Simulation summary

According to r2SCAN + Landauer transport, Cu at the Σ3 (111)[11̄0] STGB of Mo (bcc) (substitutional at Mo site, 2.91 solute atoms/nm²) (remark: this method missed its lab check on pure metals' clean boundaries; may not be converged) has an increase in resistance-area product over the clean boundary of 0.027 fΩ m², a resistance-area product of 0.813 fΩ m², a mean reflection coefficient for electrons of 49.6 % and a Landauer conductance per unit cross-sectional area of 0.6098 ×10¹⁵ S/m².
At the LAK + Landauer transport level, interstitially dissolved F at the Σ3 (112)[11̄0] symmetric tilt grain boundary in CsCl-type NiAl (solute coverage of 1.24 nm⁻²) (remark: the same calculation in r2SCAN missed its lab check on pure metals' clean boundaries; may not be converged) shows an increase in resistance-area product over the clean boundary of 0.149 fΩ m², a resistance-area product of 0.455 fΩ m², a mean reflection coefficient for electrons of 32.3 % and a Landauer conductance per unit cross-sectional area of 0.7087 ×10¹⁵ S/m².
At the LAK + Landauer transport level, the Al-substituted Σ5 (310)[001] STGB (Ru site) of CsCl-type RuAl (solute coverage of 3.55 nm⁻²) (remark: the same calculation in r2SCAN missed its lab check on pure metals' clean boundaries; may not be converged) shows an increase in resistance-area product over the clean boundary of -0.11 fΩ m², a resistance-area product of 2.46 fΩ m², a mean reflection coefficient for electrons of 76.2 % and a Landauer conductance per unit cross-sectional area of 0.3099 ×10¹⁵ S/m².
At the r2SCAN + Landauer transport level, Mo at the symmetric (112̄2)[11̄00] tilt GB in Ru (hcp) (substitutional at Ru site, 4.23 solute atoms/nm²) (remark: this method missed its lab check on pure metals' clean boundaries; may not be converged) shows an increase in resistance-area product over the clean boundary of 0.116 fΩ m², a resistance-area product of 0.508 fΩ m², a mean reflection coefficient for electrons of 46.1 % and a Landauer conductance per unit cross-sectional area of 0.9064 ×10¹⁵ S/m².
At the LAK + Landauer transport level, W at the Σ5 (210)[001] symmetric tilt grain boundary of Rh (fcc) (substitutional at Rh site, 3.1 solute atoms/nm²) (remark: the same calculation in r2SCAN missed its lab check on pure metals' clean boundaries; may not be converged) shows an increase in resistance-area product over the clean boundary of 0.157 fΩ m², a resistance-area product of 0.459 fΩ m², a mean reflection coefficient for electrons of 52.1 % and a Landauer conductance per unit cross-sectional area of 1.135 ×10¹⁵ S/m².
According to PBEsol + Landauer transport, Mn solute at the Σ13(431)[1̄11] symmetric tilt grain boundary of fcc Cu (substitutional at Cu site, 1.02 solute atoms/nm²) (remark: the same calculation in r2SCAN missed its lab check on pure metals' clean boundaries; the functionals differ widely on the added resistance; what a magnetic solute adds depends strongly on the functional; may not be converged) has an increase in resistance-area product over the clean boundary of 0.029 fΩ m², a resistance-area product of 0.170 fΩ m², a mean reflection coefficient for electrons of 16.4 % and a Landauer conductance per unit cross-sectional area of 0.9675 ×10¹⁵ S/m².
According to LAK + Landauer transport, N at the Σ5 (210)[001] symmetric tilt grain boundary of Ir (fcc) (interstitial impurity, 6.05 impurity atoms per nm²) (remark: the same calculation in r2SCAN missed its lab check on pure metals' clean boundaries) has an increase in resistance-area product over the clean boundary of 0.275 fΩ m², a resistance-area product of 0.762 fΩ m², a mean reflection coefficient for electrons of 60.6 % and a Landauer conductance per unit cross-sectional area of 0.7953 ×10¹⁵ S/m².